Computed values

Compound, Symmetry, Case, lab value, Method, Remark, Result
Cs2AuMnCl6, P-3m1, -, -, RPBE, -, calculated energy band gap 0.0 eV
ZrN, P63/mmc, -, ZrN (Fm-3m): formation enthalpy -87 kcal/mol (298 K), revTPSS, doubtful: it includes the strain energy of another functional's geometry, formation energy from the elements -1.8 eV atom⁻¹
PdNiGe2, P21/m, -1.5% biaxial strain in the (001) plane, -, SevenNet-l3i5 (machine-learned potential), -, V/N 15 Å3/atom
W3MoS8, Imm2, "-3% uniaxial strain along [100], other dimensions held", -, PET-MAD-S 1.6+D3(BJ) (machine-learned potential), -, E_strained − E_unstrained 13.20 meV atom⁻¹; σ_uniaxial (tensile > 0) -8.043 GPa